formula, system, theory, remark, result
exchange reaction SiBr(CH3)3(g) + Al(CH3)3(g) → Si(CH3)4(g) + Al(CH3)2Br(g), -, ωB97X-D3(BJ), -, entropy of the singlet transition state relative to the separated reactants at 298 K and 1 bar -187.9 J/(mol K); ZPE correction to the singlet barrier height measured from the isolated reactants 9.3 kJ/mol
"homogeneous gas-phase addition reaction Rh(acac)(1,5-COD) + CH3OH → RhH(CH3O)(acac)(1,5-COD)", "acac: acetylacetonate, cod: 1,5-cyclooctadiene", ωB97X-D3(BJ), -, entropy of the singlet transition state relative to the separated reactants at 298 K and 1 bar -171.3 J/(mol K); ZPE correction to the singlet barrier height measured from the isolated reactants -5.0 kJ/mol
the gas-phase protolysis Ta(CH3O)3F2 + CH3OH → Ta(CH3O)4F + HF, -, ωB97X-D3(BJ), -, entropy of the singlet transition state relative to the separated reactants at 298 K and 1 bar -172.9 J/(mol K); ZPE correction to the singlet barrier height measured from the isolated reactants 2.6 kJ/mol
vapor-phase conversion of HfI4 to Hf(N(CH3)2)I3 by protonolysis with HN(CH3)2 (byproduct HI), -, ωB97X-D3(BJ), -, entropy of the singlet transition state relative to the separated reactants at 298 K and 1 bar -148.8 J/(mol K); ZPE correction to the singlet barrier height measured from the isolated reactants -13.2 kJ/mol
protolytic elimination of CH3OH from Si(OCH3)4 + PH3 to form CH3OSi(OCH3)(PH2)OCH3 in the gas phase, -, ωB97X-D3(BJ), -, entropy of the singlet transition state relative to the separated reactants at 298 K and 1 bar -160.4 J/(mol K); ZPE correction to the singlet barrier height measured from the isolated reactants 5.4 kJ/mol
gas-phase abstraction Rh(MeCp)(chd) + O → Rh(cyclo[CH2CHCHCHCHCH])(MeCp) + OH, "chd: 1,3-cyclohexadiene", ωB97X-D3(BJ), -, S(TS) − S(separated reactants) at 298 K and 1 bar on the triplet path -132.8 J/(mol K); zero-point vibrational energy (ZPVE) contribution to the enthalpy of activation from the isolated reactants on the triplet surface -10.4 kJ/mol
gas-phase reaction Sr(NEt2)2 → SrH(NEt2) + EtN=CHMe, -, PBE0-D3(BJ), not checked against measurements; the saddle lies below the separated products, molar entropy of activation for one step at 298 K and 1 bar -5 J/(mol K)
"gas-phase elimination of N,N'-dimethylacetamidine from Rh(Me-amd)(CO)2 + CH3SH, forming Rh(CH3S)(CO)2", "HMe-amd: N,N'-dimethylacetamidine, Me-amd: N,N'-dimethylacetamidinate", ωB97X-D3(BJ), -, entropy of the singlet transition state relative to the separated reactants at 298 K and 1 bar -172.8 J/(mol K); ZPE correction to the singlet barrier height measured from the isolated reactants 3.8 kJ/mol
protolytic elimination of HCl from InClI2 + HI to form InI3 in the gas phase, -, ωB97X-D3(BJ), -, entropy of the singlet transition state relative to the separated reactants at 298 K and 1 bar -151.0 J/(mol K); ZPE correction to the singlet barrier height measured from the isolated reactants -1.9 kJ/mol
the gas-phase oxidative addition Ir(CH2CHCH2)(CO)3 + HI → IrH(CH2CHCH2)I(CO)3, -, ωB97X-D3(BJ), -, entropy of the singlet transition state relative to the separated reactants at 298 K and 1 bar -133.0 J/(mol K); ZPE correction to the singlet barrier height measured from the isolated reactants 0.4 kJ/mol
the gas-phase protolysis SiHCl2N(CH3)2 + HCl → SiCl3N(CH3)2 + H2, -, ωB97X-D3(BJ), -, entropy of the singlet transition state relative to the separated reactants at 298 K and 1 bar -153.4 J/(mol K); ZPE correction to the singlet barrier height measured from the isolated reactants 2.5 kJ/mol
gas-phase protolysis Ni(CH2CHCH2)Cp + HBr → NiCpBr + CH3CHCH2, -, ωB97X-D3(BJ), -, entropy of the singlet transition state relative to the separated reactants at 298 K and 1 bar -145.1 J/(mol K); ZPE correction to the singlet barrier height measured from the isolated reactants 4.2 kJ/mol
protolytic elimination of HBr from MoBr4 + CH3OH to form Mo(CH3O)Br3 in the gas phase, -, ωB97X-D3(BJ), -, S(TS) − S(separated reactants) at 298 K and 1 bar on the triplet path -155.2 J/(mol K); zero-point vibrational energy (ZPVE) contribution to the enthalpy of activation from the isolated reactants on the triplet surface -10.4 kJ/mol
gas-phase reaction Al(iPr-amd)Cl2 → Al(CH3)Cl2 + CH3CH(CH3)NC(CH3)NCHCH3, "iPr-amd: N,N'-diisopropylacetamidinate", PBE0-D3(BJ), "the same calculation in ωB97M-V missed its lab check on main-group barriers; the saddle lies below the separated products; a bond opens before this saddle, over an unknown barrier", "S(TS) − S(reactants) at 298 K and 1 bar, single step -18 J/(mol K)"
exchange reaction MoH(O)2F(g) + SiH4(g) → MoH2(O)2(g) + SiH3F(g), -, ωB97X-D3(BJ), -, entropy of the singlet transition state relative to the separated reactants at 298 K and 1 bar -144.5 J/(mol K); ZPE correction to the singlet barrier height measured from the isolated reactants 8.3 kJ/mol
gas-phase abstraction Cu(Me-amd) + O → Cu(CH3NC(CH3)NCH2) + OH, "Me-amd: N,N'-dimethylacetamidinate", ωB97X-D3(BJ), -, S(TS) − S(separated reactants) at 298 K and 1 bar on the triplet path -142.0 J/(mol K); zero-point vibrational energy (ZPVE) contribution to the enthalpy of activation from the isolated reactants on the triplet surface -8.4 kJ/mol
protolytic elimination of CH3CHCH2 from Ni(CH2CHCH2)2 + CH3CH2OH to form Ni(CH2CHCH2)(CH3CH2O) in the gas phase, -, ωB97X-D3(BJ), -, entropy of the singlet transition state relative to the separated reactants at 298 K and 1 bar -166.3 J/(mol K); ZPE correction to the singlet barrier height measured from the isolated reactants -7.6 kJ/mol
gas-phase protolysis YCp3 + HCOOH → Y(HCOO)Cp2 + CpH, -, ωB97X-D3(BJ), -, entropy of the singlet transition state relative to the separated reactants at 298 K and 1 bar -166.2 J/(mol K); ZPE correction to the singlet barrier height measured from the isolated reactants -8.9 kJ/mol
gas-phase protolysis Ni(EtCp)2 + N2H4 → Ni(NH2NH)(EtCp) + EtCpH, EtCpH: 1-ethylcyclopentadiene, ωB97X-D3(BJ), -, entropy of the singlet transition state relative to the separated reactants at 298 K and 1 bar -189.3 J/(mol K); ZPE correction to the singlet barrier height measured from the isolated reactants -5.8 kJ/mol
gas-phase protolysis Ir(acac)(CO)2 + PH3 → Ir(PH2)(CO)2 + Hacac, "Hacac: acetylacetone (enol), acac: acetylacetonate", ωB97X-D3(BJ), -, entropy of the singlet transition state relative to the separated reactants at 298 K and 1 bar -134.3 J/(mol K); ZPE correction to the singlet barrier height measured from the isolated reactants -2.7 kJ/mol
gas-phase ligand exchange Rh(C2H4)2(acac) + SiH2Cl2 → Rh(C2H4)2Cl + SiH2ClOC(CH3)(CHC(CH3)(O)), acac: acetylacetonate, ωB97X-D3(BJ), -, entropy of the singlet transition state relative to the separated reactants at 298 K and 1 bar -183.5 J/(mol K); ZPE correction to the singlet barrier height measured from the isolated reactants 4.5 kJ/mol
gas-phase reaction MoOCl4 + Si(OCH3)(OSiH3)3 → Mo(OSi(OSiH3)3)(CH3O)Cl4, second reactant: a molecular model of a methoxy group; surface modeled: silica, ωB97X-D3(BJ) (ωB97X-V for some structures), -, entropy of the singlet transition state relative to the separated reactants at 298 K and 1 bar -229.2 J/(mol K); ZPE correction to the singlet barrier height measured from the isolated reactants 4.1 kJ/mol
Ir(Me-amd)(CO)2 + O → Ir(CH3NC(CH2)NCH3)(CO)2 + OH in the gas phase, "Me-amd: N,N'-dimethylacetamidinate", ωB97X-D3(BJ), -, S(TS) − S(separated reactants) at 298 K and 1 bar on the triplet path -169.4 J/(mol K); zero-point vibrational energy (ZPVE) contribution to the enthalpy of activation from the isolated reactants on the triplet surface -8.4 kJ/mol
the gas-phase ligand exchange RuOF4 + BCl3 → RuOClF3 + BCl2F, -, ωB97X-D3(BJ), -, entropy of the singlet transition state relative to the separated reactants at 298 K and 1 bar -166.1 J/(mol K); ZPE correction to the singlet barrier height measured from the isolated reactants 0.9 kJ/mol
the gas-phase protolysis MoO2I2 + H2O2 → MoO2(OOH)I + HI, -, ωB97X-D3(BJ), -, entropy of the singlet transition state relative to the separated reactants at 298 K and 1 bar -172.7 J/(mol K); ZPE correction to the singlet barrier height measured from the isolated reactants -9.6 kJ/mol
gas-phase reaction Hf(CH3)2Cp2 + HOSiH2OSiH2OH → Hf(OSiH2OSiH2OH)(CH3)Cp2 + CH4, path: direct proton transfer from the second OH; second reactant: a molecular model of a pair of neighbouring silanols; surface modeled: silica, ωB97X-D3(BJ), -, entropy of the singlet transition state relative to the separated reactants at 298 K and 1 bar -221.5 J/(mol K); ZPE correction to the singlet barrier height measured from the isolated reactants 2.1 kJ/mol
gas-phase abstraction Cu(P(CH3)3)Cp + O → Cu(P(CH2)(CH3)2)Cp + OH, -, ωB97X-D3(BJ), -, S(TS) − S(separated reactants) at 298 K and 1 bar on the triplet path -123.1 J/(mol K); zero-point vibrational energy (ZPVE) contribution to the enthalpy of activation from the isolated reactants on the triplet surface -12.9 kJ/mol
the gas-phase oxidative addition PtCl2(CO)2 + SiHCl3 → PtH(SiCl3)Cl2(CO)2, -, ωB97X-D3(BJ), -, entropy of the singlet transition state relative to the separated reactants at 298 K and 1 bar -160.7 J/(mol K); ZPE correction to the singlet barrier height measured from the isolated reactants -3.3 kJ/mol
gas-phase abstraction MoH2(EtCp)2 + CH3 → MoH2(cyclo[C(CH2CH2)CHCHCHCH])(EtCp) + CH4, -, ωB97X-D3(BJ), -, "activation entropy at 298 K and 1 bar relative to the separated reactants on the doublet surface -141.3 J/(mol K); ΔZPE‡ (doublet, relative to separated reactants) -3.0 kJ/mol"
SnCl + SiCl4 abstraction channel of the gas-phase SnCl2 + SiCl3 reaction, -, ωB97X-D3(BJ), -, "activation entropy at 298 K and 1 bar relative to the separated reactants on the doublet surface -177.2 J/(mol K); ΔZPE‡ (doublet, relative to separated reactants) 3.0 kJ/mol"
gas-phase protolysis Al(CH3CH(CH3)O)(CH3)2 + PH3 → Al(CH3)2(PH2) + CH3CH(CH3)OH, -, ωB97X-D3(BJ), -, entropy of the singlet transition state relative to the separated reactants at 298 K and 1 bar -167.0 J/(mol K); ZPE correction to the singlet barrier height measured from the isolated reactants -0.2 kJ/mol
gas-phase protolysis Ir(EtCp)(CO)2 + HI → IrI(CO)2 + EtCpH, EtCpH: 1-ethylcyclopentadiene, ωB97X-D3(BJ), -, entropy of the singlet transition state relative to the separated reactants at 298 K and 1 bar -151.9 J/(mol K); ZPE correction to the singlet barrier height measured from the isolated reactants -0.7 kJ/mol